DFT results

HfO₂ (amorphous, bare surface), surface Hf atom (bonded to 5 O, and to O of the adsorbate; 2.0 Å below the adsorbate-free surface's top heavy atom) beside intact adsorbed EtOH, adsorption density 0.84 nm⁻² by r2SCAN ΔSCF on r2SCAN+rVV10 geometries (remark: its lab check passed, but had no case like this; one small patch, and a learned potential made the glass; its calibration, in a metal, may not carry over; at best metastable, as a reacted form is lower; less sure for a transition metal in a compound) -> core-level Hf 4f7/2 binding energy (from the vacuum level of the adsorbate-free surface, calibrated to one measured line) 21.89 eV